{"formula": "GaGeTe(0001)/cubic CdS(111)A heterojunction", "xc": "r2SCAN+rVV10 with HSE06 band edges", "valence-band offset (GaGeTe minus CdS) [eV]": 0.648, "conduction-band offset (GaGeTe minus CdS) [eV]": -0.658}
{"formula": "CsBr(110) on a WSe2(0001) substrate", "xc": "r2SCAN+rVV10", "work of separation [J m⁻²]": 0.251, "shortest distance across the interface [Å]": 3.66, "interface dipole potential [eV]": -0.197}
{"formula": "Pnma ZrGe(001) on P63mc BeO(10-10)", "xc": "r2SCAN+rVV10", "shortest distance across the interface [Å]": 2.47, "interface dipole potential [eV]": 0.617}
{"formula": "YTe2", "sg": "P4/nmm", "xc": "DFT (r2SCAN)", "adhesion energy per unit area on MgO(001) from r2SCAN DFT [J m⁻²]": 0.08}
{"formula": "CaWO4(001) (scheelite structure) covered by W(110)", "xc": "r2SCAN+rVV10", "separation between the metal and substrate slabs [Å]": 1.68}
{"formula": "Pm-3m Ni3Si(100) on P4/nmm BiOCl(001)", "xc": "r2SCAN+rVV10", "shortest distance across the interface [Å]": 2.31, "interface dipole potential [eV]": 0.471}
{"formula": "Fm-3m BaTe(100) on Pn-3m Ag2O(100)", "xc": "r2SCAN+rVV10", "shortest distance across the interface [Å]": 2.53, "interface dipole potential [eV]": -0.165}
{"formula": "Sm(0001) on a TaAs2(10-1) substrate", "xc": "r2SCAN+rVV10", "work of separation [J m⁻²]": 2.93, "shortest distance across the interface [Å]": 2.75, "contact potential difference Φ(Sm) − Φ(TaAs2) [eV]": -1.70}
{"formula": "CaHCl(001)/hexagonal MoS2(0001) heterojunction", "xc": "r2SCAN+rVV10 with HSE06 band edges", "valence-band offset (CaHCl minus MoS2) [eV]": -1.39, "conduction-band offset (CaHCl minus MoS2) [eV]": 2.08}
{"formula": "FeHf on amorphous ZrO2", "xc": "DFT (r2SCAN)", "remark": "a learned potential made the glass", "work function of the separated electrode [eV]": 3.64, "rigid work of separation [J m⁻²]": 4.02}
{"formula": "Bi2O3(−101) (bismite structure) covered by Cu(111)", "xc": "r2SCAN+rVV10", "remark": "this method failed a lab check: a work of adhesion's change between two substrates", "work of separation [J m⁻²]": 0.760, "W_adh (upper limit 2 × metal surface energy) [J m⁻²]": 0.764, "θc [deg]": 126}
{"formula": "TaO2(100) on a Si2N2O(010) substrate", "xc": "r2SCAN+rVV10", "shortest distance across the interface [Å]": 1.62, "interface dipole potential [eV]": -1.48}
{"formula": "trigonal Si3N4(10-10)/MgAl2O4(110) heterojunction", "xc": "r2SCAN+rVV10 with HSE06 band edges", "valence-band offset (Si3N4 minus MgAl2O4) [eV]": 1.91, "conduction-band offset (Si3N4 minus MgAl2O4) [eV]": 0.780}
{"formula": "BaO(100)/KBr(110) heterojunction", "xc": "r2SCAN+rVV10 with HSE06 band edges", "valence-band offset (BaO minus KBr) [eV]": 1.87, "conduction-band offset (BaO minus KBr) [eV]": -0.422}
{"formula": "LaYO3(100) on a cubic GeTe(110) substrate", "xc": "r2SCAN+rVV10", "work of separation [J m⁻²]": 1.04, "shortest distance across the interface [Å]": 1.92, "interface dipole potential [eV]": -1.77}
{"formula": "SeO2(100)/WSe2(0001) heterojunction", "xc": "r2SCAN+rVV10 with HSE06 band edges", "valence-band offset (SeO2 minus WSe2) [eV]": -4.08, "conduction-band offset (SeO2 minus WSe2) [eV]": -0.481}